DFT results

perovskite SrTiO3, (111) film clamped to the lattice of LaNiO3, space group C2/m, pseudocubic axes a ≤ b ≤ c by PBEsol on r2SCAN+rVV10 geometries (remark: this method missed its lab check) -> optical dielectric constant ε_opt (E ∥ a) 6.26, optical dielectric constant along the b axis 6.34, high-frequency dielectric constant along c 6.34
TiO2 (rutile), (101) film clamped to the lattice of SnO2, space group Pc, the ideal rutile cell's axes by PBEsol (remark: the same calculation in PBEsol on the r2SCAN+rVV10 structure missed its lab check) -> optical dielectric constant ε_opt (E ∥ a) 6.28, optical dielectric constant along the b axis 6.26, high-frequency dielectric constant along c 8.02
(Al, F) co-doped rutile TiO2 with 1 Al replacing Ti and 1 F replacing O in 8 formula units, lowest arrangement found, (001) film at 0% biaxial strain, space group Cm, the ideal rutile cell's axes a ≤ b by PBEsol on r2SCAN+rVV10 geometries (remark: this method missed its lab check) -> optical dielectric constant ε_opt (E ∥ a) 6.31, optical dielectric constant along the b axis 6.31, high-frequency dielectric constant along c 7.38
anatase TiO2 with 1 Sr for Ti and 2 F for O in 8 formula units, lowest arrangement found, stress-free, space group P-42m, the ideal anatase cell's axes a ≤ b by PBEsol (remark: the same calculation in PBEsol on the r2SCAN+rVV10 structure missed its lab check) -> optical dielectric constant ε_opt (E ∥ a) 5.54, optical dielectric constant along the b axis 5.54, high-frequency dielectric constant along c 5.27